First-principles data

PbCl2F (No. 139); LDA; ΔH_f -1.36 eV/atom
TaYN2O (No. 26), (110) face, 9.4 Å film; TASK; conduction band minimum below the vacuum level 2.34 eV
MoV4 (No. 166), (0001) face, 4.3 Å film; vdW-DF2; work function Φ 3.34 eV
BiMgCa, (100)-oriented film, about 9 Å thick (on the ordered crystal's own axes), with Sr for the outermost Ca; GGA-PBEsol; work function Φ 3.49 eV
KRhTe2 (P-3m1), (10-10) surface, 14.1 Å film; r²SCAN; valence band maximum below the vacuum level 4.10 eV
SbS2 (No. 12), atomically thin sheet, 2 layers; r2SCAN+D4; valence band maximum below the vacuum level 4.96 eV
Cu3InO2 (No. 64), (110) face, 4.6 Å film; HSE (remark: doubtful: it includes the strain energy of another functional's geometry); surface energy γ 0.32 J m⁻²
TlI3 (Pnma); SOGGA (remark: doubtful: it includes the strain energy of another functional's geometry); ΔH_f -0.51 eV/atom